Compound & Symmetry & Case & Theory & Remark & Result \\
\hline
Sr12Ag2AlIn & Cmmm & - & DFT (PBEsol) & - & density of states within about 0.4 eV of the Fermi energy 0.968 states/eV per atom \\
TiRe2S4Se2 & P3m1 & at 2 GPa & r2SCAN+rVV10 & - & density of states within about 0.2 eV of the Fermi energy 0.573 states/eV per atom \\
Fe2Pt3Ni2 & Cm & -1% biaxial strain in the (010) plane & DFT (PBEsol) & - & net spin moment 1.1 Bohr magnetons per atom \\
Co2AgCu3 & P4/mmm & - & PET-OMat-S (machine-learned potential) & - & atomic volume 13 Å^3/atom \\
In2Ga2SeTe3 & R3m & -3.6% biaxial strain in the (0001) plane & SevenNet-l3i5 (machine-learned potential) & - & strain-induced change in total energy 14.62 meV per atom; half-trace of the in-plane stress tensor (compression negative) -2.396 GPa \\
Cs2Cu2HfSe4 & C222 & - & DFT (PBEsol) & - & calculated electronic band gap 1.7 eV \\
FeAuSb4 & P2/m & +1.5% biaxial strain in the (001) plane & DFT (PBEsol) & - & density of states within about 0.2 eV of the Fermi energy 0.535 states/eV per atom; strain-induced change in total energy 5.694 meV per atom; half-trace of the in-plane stress tensor (compression negative) 2.636 GPa \\
Mg4ZnHgAs4 & P3m1 & -4.5% uniaxial strain along [0001] & HSE06 hybrid DFT & - & average Poisson strain 1.035 % \\
Mo5Ag2 & C2/m & - & DFT (PBEsol) & without LO-TO splitting & highest-frequency Γ mode without LO–TO splitting 242 cm⁻¹ \\
Cr3Pd & Pm-3n & - & HSE06 hybrid DFT & - & ΔEf 1.2 eV/atom \\
CrCo2Ni9 & P4/mmm & - & DFT-LDA & - & ΔEf 0.0 eV/atom \\
NaHg2LaP2 & P-3m1 & - & M06-SX & - & calculated electronic band gap 0.0 eV \\
Sr2Zn3Al5 & P-4m2 & - & HSE06 hybrid DFT & doubtful: it includes the strain energy of another functional's geometry & ΔEf -0.3 eV/atom \\
Cd4Te2SSe & Cm & - & WC & doubtful: it includes the strain energy of another functional's geometry & ΔEf -0.5 eV/atom \\
HfPdSb & P-62m & - & DFT-LDA & doubtful: it includes the strain energy of another functional's geometry & ΔEf -0.6 eV/atom \\
Na4WO5 & I4 & - & r2SCAN meta-GGA & - & atomic volume 12 Å^3/atom \\